1. lithium lanthanum iron oxide (LiLa2FeO6) (space group R-3, no. 148), Ti-on-Fe substitution (Ti_Fe), 1/4 substitution: DFT (PBEsol) (remark: not the ground state) calculated largest gap near EF 0.641 eV, calculated HOMO-LUMO gap 0.000 eV
2. platinum gallium silicide (Pt6Ga8Si) (space group R-3, no. 148): DFT (PBEsol) lowest optical-branch frequency at the BZ center (negative for an imaginary mode) 70.46 cm^-1
3. HfNbSn2S8 (space group P3m1), Sb substituting for Sn (site 2 of 2), 1 in 6: HSE06+D3(BJ) density of states within about 0.4 eV of the Fermi energy 0.208 states/eV per atom
4. Ti3Pd5 (space group P4/mmm), Cd substituting for Pd (next to 2 Pd and 8 Ti), 1 in 20: r2SCAN+D3(BJ)-ATM energy of substitution 1.08 eV